Calculated properties

Measurements on Li3Bi (Fm-3m) find a formation enthalpy of -224 kJ/mol, or -0.581 eV/atom (BiF3 type (D0_3), 298 K). PET-MAD-S 1.6 (machine-learned potential) gives cubic Li3Bi (Fm-3m) a ΔE_f of -0.6 eV per atom.